RbScSiO4 (space group P21/m) was studied in r2SCAN meta-GGA, where its zz component of the Rb electric-field-gradient tensor in its principal axis system equals -8.07 ×10²¹ V/m², its Rb-site field-gradient asymmetry parameter equals 0.55, its abs(C_Q) for Rb equals 26.1 MHz, its maximum rubidium nuclear quadrupole resonance (NQR) frequency equals 13.7 MHz, its zz component of the Sc electric-field-gradient tensor in its principal axis system equals -3.59 ×10²¹ V/m² and its Sc-site field-gradient asymmetry parameter equals 0.57. Within r2SCAN+rVV10, Bi3Sb2 (space group Cm) is found to have a ⟨q_Bader⟩(Bi) of 0.16 e and a ⟨q_Bader⟩(Sb) of -0.23 e.